Calculated properties

Al_Si substitutional defect at the coincidence-site interface of tetragonal-phase MoSi2(110) and N-terminated TiN(111), substituting for Si 2.1 Å from the interface plane, one solute atom per 0.71 nm², matched at 4:9 surface cells, rotated by 0.1°, TiN strained by 0.9% and 0.6% by DFT (r2SCAN) (remark: not checked against measurements; an idealized interface, with no sites tried inside the TiN) → segregation energy from a substitutional site in bulk MoSi2 (negative if bound) -0.06 eV
gaseous SiBr3, name: tribromosilyl radical by G0W0@ωB97X-D3(BJ)//ωB97X-D3(BJ) (remark: not checked against measurements) → binding energy of occupied level 7 (counted from the highest, with levels of like energy grouped) 13.6 eV, binding energy of occupied level 8 (counted from the highest, with levels of like energy grouped) 16.7 eV, binding energy of occupied level 9 (counted from the highest, with levels of like energy grouped) 17.3 eV, binding energy of occupied level 10 (counted from the highest, with levels of like energy grouped) 24.5 eV, binding energy of occupied level 11 (counted from the highest, with levels of like energy grouped) 25.3 eV
interstitial H near SiO2 on Si-strained Si0.5Ge0.5(001), 0.6 Å into the amorphous SiO2 from interface 1, bonded to 2 Si at charge +1, bonded to 1 Si at charge -1 by hybrid DFT (HSE06) (remark: one site in one model; its rebonding leaves an atom further out short of a bond; this method missed its lab check; includes rebonding) → mass-weighted displacement ΔQ between the charge states (+1/-1) 7.8 amu^½ Å
clean amorphous Al2O3, surface Al atom (bonded to 5 O, and to O of the adsorbate; 0.9 Å below the adsorbate-free surface's top heavy atom) beside intact adsorbed acetylacetone (enol), coverage 0.90 per nm² by PBEsol ΔSCF on r2SCAN+rVV10 geometries (remark: one small patch, and a learned potential made the glass; at best metastable, as a reacted form is lower) → core-level Al 2p3/2 binding-energy shift (relative to the substrate's own line) 0.20 eV
reaction AlH3(N(CH3)3)* → AlH2(N(CH3)3)* + H* on Ru(0001) precovered with 2.5 acac per nm², 1.59 nm² cell, acac: acetylacetonate by rev-vdW-DF2 (remark: this method missed its lab check on clean surfaces' barriers; the clean surface's cell may differ in width) → energy of the transition state less that on the clean surface, both relative to the gas 1.12 eV
Pd atom dissolved interstitially in amorphous Ni50Zr50, relaxed from the largest voids, mean over sites by RPBE on r2SCAN geometries (remark: not checked against measurements; a learned potential made the glass) → solution energy (against bulk Pd) -0.74 eV, solution energy at the easiest hop's saddle (against bulk Pd) 0.16 eV
thermal ALD of CuAl2 on Al-terminated θ-CuAl2(001) from [Cu(iPr-amd)]2, then Al(CH3)2Cl, then H2, doses: 10 Pa for 2 s then 100 Pa for 10 s then 100 Pa for 10 s, with 5 s purges, iPr-amd: N,N'-diisopropylacetamidinate by a mean-field microkinetic model on rev-vdW-DF2 (worse than guessing on published processes) (remark: this model missed its lab check; the precursor already loosens a ligand as it lands; the model has no sink for the precursor's carbon, so any that stays limits growth; saturation is unsure, as dense layers rebuild the surface; no growth of CuAl2, with solid C favoured; that may be false, as this functional puts deposition too far uphill) → net Al growth per cycle (200 °C) -0.0055 atoms/nm²
elemental silicon-I, interstitial tantalum atom, charge +2, 3 unpaired electrons, no free-carrier scattering by PBEsol (partly with r2SCAN force constants) + T-matrix and Boltzmann transport (remark: the same calculation in r2SCAN missed its lab check on dopants that give free carriers; leaves out scattering by the defect's spin or reorientation) → threshold defect concentration (lowering the lattice thermal conductivity at 300 K by 10%) 1.8e+18 cm⁻³, threshold defect concentration (lowering the lattice thermal conductivity at 300 K by 50%) 3.2e+19 cm⁻³
zinc-blende GaAs (F-43m), As on Ga's site next to C on As's site, in its lowest form at each charge by DD-r2SCAN → transition level above valence band (0/-1) 1.00 eV, pressure coefficient of the transition level's height above the valence band (0/-1) 26 meV/GPa, pressure coefficient of the transition level's depth below the conduction band (0/-1) 88 meV/GPa
wurtzite GaN (P63mc), Cd on Ga's site next to Cd on Ga's site, net spin 1 μB at charge -1 and 0 μB at charge -2 by HISS (remark: the pair isn't bound at some charges; such values missed their lab check) → emission width at 0 K (electron capture at charge -1) 0.40 eV, emission width at 0 K (hole capture at charge -2) 0.36 eV
layered hexagonal ZnO with Ce donors on 2.08% of the cation sublattice and compensating metal-site vacancies on 2.08% of it, flat layers imposed, stress-free, one quasi-random Zn46CeO48 cell by r2SCAN+rVV10 (remark: not checked against measurements) → lattice constant a 3.410 Å, lattice constant c 4.455 Å
SiO2(101) (α-cristobalite, 4.9 single silanols/nm²), band of the Si-O stretch of OH bonded to Si (mixed with the bend of OH bonded to Si; motion of the slab's own bonds; the lower in wavenumber of 2 such; 2 modes per cell) at the reacting site before the step B-O-H* + Hf(NMe2)4 → B-O-Hf(NMe2)3* + HNMe2 (earlier: BCl3 binds at O-H and loses Cl as HCl, then H2O replaces the grafted group's Cl with OH, releasing HCl (twice)), 1.6 nm² cell by r2SCAN+rVV10 → mean length of the stretching bonds 1.621 Å, Cartesian force constant between the bond's two atoms (along the bond) 27.9 eV/Å², share of the named motion in the band 45 %
Si-H bond oxidation by H2SO5 in aqueous solution (Si cluster model Si(SiH3)F2-H), 3 further explicit waters, etchant at 1 mol/L, its parts already together, multistep oxidation by PBE0-D3(BJ)/SMD//B3LYP-D4 (remark: this method missed its lab check; in ωB97M-V/SMD it lies below a neighboring minimum, so is no barrier from that side) → Gibbs energy of the first transition state relative to the separated reactants (Si-O forms and H transfer, 25 °C) 51.8 kJ/mol
amorphous InGaZnO4 (cooled at 270 K/ps), O atom (neighbours Ga at 1.88 Å (which has 4 O), Zn at 2.11 Å (5 O), In at 2.19 Å (5 O), In at 2.19 Å (4 O); 4.16 Å from the defect) at an O vacancy holding one H (charge 0; as H on metal; the missing O was bonded to 2 In and 1 Zn; nearest metals In at 2.0 Å, Zn at 2.1 Å, In at 2.6 Å, Ga at 3.2 Å and Ga at 3.3 Å) by HSE06 on r2SCAN geometries (remark: a learned potential made the glass; it may ionize in a larger cell; this form is never the stable one in HSE06) → net s spin on the atom (in its PAW sphere) 0.011 electrons, net p spin on the atom (in its PAW sphere) 0.045 electrons
aqueous conversion of [Bi(C6H4O2)(OH)(H2O)2] (roughly square pyramidal, singlet, ligand bound by 2 phenolic O) to [Bi(C6H4O2)(OH)] (trigonal pyramidal, singlet, ligand bound by 2 phenolic O), balanced by liquid water; ligand, in any protonation state: catecholate by LC-ωPBE-D3(BJ)/SMD//B3LYP-D4 with no outer waters (remark: not checked against measurements) → standard Gibbs energy change at 25 °C -10.7 kJ/mol
hydrogenated amorphous carbon with 36 atomic percent hydrogen (simulated as C96H54), reaction C=C + HBr → C(Br)-CH of one molecule with one C=C bond, lowest found in a search over such bonds by rev-vdW-DF2 on r2SCAN+rVV10 geometries (remark: the same calculation in r2SCAN+rVV10 missed its lab check on reaction energies; the glass is a bond-switching model) → reaction energy (from the free gas and the empty glass, negative if favourable) -1.71 eV
m-hafnium(IV) oxide, lithium–titanium complex (Li_i–Ti_Hf), charge -1, spin 1, about C1 symmetry, nucleus: O with 3 Hf at 2.09 to 2.18 Å and 1 Ti at 2.19 Å, 2.19 Å from the atom with the most spin by hybrid DFT (HSE06) (remark: the sign means little, as η is near 1) → quadrupole coupling eQVzz/h of ¹⁷O -0.45 MHz, field-gradient asymmetry η 0.94
the gas-phase protolysis AlH(CH3)2 + (CH3)2NNH2 → Al(CH3N(CH3)NH)(CH3)2 + H2 by PBE0-D3(BJ)//ωB97X-D3(BJ) → reaction enthalpy at 298 K -89.3 kJ/mol
baddeleyite (zirconium(IV) oxide), osmium substituting for zirconium, charge -3, spin 1/2, about C1 symmetry, nucleus: Zr with 7 O at 2.06 to 2.22 Å, 3.55 Å from the atom with the most spin by r2SCAN on HSE06 geometries (remark: not checked against measurements; this charge is never the stable one) → quadrupole coupling eQVzz/h of ⁹¹Zr -17.8 MHz
bare Mo(110) slab, surface Mo atom (bonded to H and 10 Mo; level with the adsorbate-free surface's top heavy atom; one of 2 alike) beside reacted NiCp2 (split into C10H9Ni (on Mo) and H (on Mo)), coverage 0.89 per nm² by r2SCAN ΔSCF on r2SCAN+rVV10 geometries (remark: its lab check passed, but had no case like this; other products may be lower) → core-level Mo 3d5/2 binding energy (from the Fermi level, calibrated to one measured line) 227.70 eV, core-level Mo 3d5/2 binding-energy shift (relative to the substrate's own line) -0.20 eV, initial-state part of the Mo 3d5/2 shift (relative to the substrate's own line) -0.13 eV, final-state (screening) part of the Mo 3d5/2 shift (relative to the substrate's own line) -0.07 eV
cubic diamond (carbon), magnesium–beryllium complex (Mg_C–Be_C), charge 0, spin 1, about C3v symmetry by hybrid DFT (HSE06) (remark: such values missed their lab check; not corrected for spin contamination) → zero-field splitting D (spin-spin part only) 2484 MHz, size of the zero-field splitting E (spin-spin part only) 0.00 MHz
Sc-doped InGaZnO4 (R3m, 6.25% of Zn sites, 7.7×10²⁰ cm⁻³), crystal with Ga and Zn in separate layers, periodic array of neutral dopants, at the undoped r2SCAN lattice, no spin-orbit coupling by LAK on r2SCAN geometries (remark: not checked against measurements) → Fermi level above the conduction band edge 0.953 eV
reaction [Al(CH3)2Cl]2(g) + 1/3 [CuI]3(g) → Cu(s) + Al(CH3)2I(g) + Al(CH3)Cl2(g) + CH3(g) by r2SCAN+rVV10//rev-vdW-DF2 (remark: this method missed its lab check, putting depositions too far uphill) → electronic reaction energy 2.14 eV, reaction free energy with each gas at 1 bar (200 °C) 0.70 eV, reaction free energy with each gas at 1 bar (300 °C) 0.43 eV, reaction free energy with each gas at 1 bar (400 °C) 0.17 eV
aqueous cleavage of the Si-Si bond of SiH2(NH2)-SiH3 (a cluster model of silicon-rich nitride) by F⁻, 3 further explicit waters, etchant at 1 mol/L, an alternative to the lowest path found, associative path by PBE0-D3(BJ)/SMD//B3LYP-D4 (remark: this method missed its lab check; rough, as a constrained structure stands in for a saddle) → Gibbs energy barrier at 25 °C (largest rise from the reactants or any minimum reached first) 74.4 kJ/mol